monoclinic Al₅Ga₂N₇ (001) in C2/m, slab thickness = 12.8 Å | HSE12s | theoretical minimum direct band gap 3.023 eV
orthorhombic ordered Ga₀.₂Al₀.₈N (001) in Immm, slab thickness = 7.2 Å | DFT-HSE06 | theoretical minimum direct band gap 1.770 eV